Computed values

HSE06 ΔSCF on r2SCAN+rVV10 geometries run on amorphous HfO2 surface at a coverage of 6.7 OH per nm², Hf atom (in C12H33HfN4; bonded to 4 N, and to 2 O of the surface) of reacted Hf(NEtMe)4 (turned into C12H33HfN4 (with H from the slab, on O)), coverage 0.42 per nm² (remark: its lab check passed, but had no case like this; one small patch, and a learned potential made the glass; other products may be lower; less sure for a transition metal in a compound) finished: Hf 4f7/2 chemical shift referenced to the substrate's own Hf 4f7/2 line = -0.78 eV